Calculated properties

| formula | symmetry | case | functional | remark | result | experiment |
|---|---|---|---|---|---|---|
| SnGeO4 | Pmn21 | -3% biaxial strain in the (010) plane | rigid-ion Morse (force field) | - | volume 10.3 Å³ per atom | - |
| orthorhombic Cd$_{4}$Co$_{6}$MoO$_{16}$ | Fmm2 | - | PBE+U | - | magnetic moment 0.00 μB per atom | - |
| Hf2S2SeTe | - | 2D slab, isotropic in-plane strain of +1% | DFT (LDA) | doubtful | ionization energy 5.82 eV | - |
| trigonal Cu$_{2}$InAlO$_{4}$ | P-3m1 | under uniaxial strain of -0.5% in the [0001] direction | MACE-MPA-0 (machine-learned potential) | - | volume 12.3 Å³ per atom | - |
| InGa3O6 | Cm | - | HSE06@PBE | - | calculated band gap 3.29 eV | (In0.25Ga0.75)2O3 (alloy): band gap = 4.55 eV (PLD film) |
| tetragonal NaMnAs | P4/nmm | +2.25% [110]/[001] shear strain | DFT (PBEsol) | - | calculated band gap 0.41 eV | - |
| trigonal TiGeSi$_{2}$O$_{8}$ | P3m1 | under 20 GPa | PBEsol+U | - | calculated smallest direct gap 4.668 eV | - |
| orthorhombic Ge$_{2}$N$_{2}$O | Cmc2$_{1}$ | under uniaxial strain of +1.2% in the [001] direction | DFT (PBE) | - | electron effective mass 0.31 electron masses | - |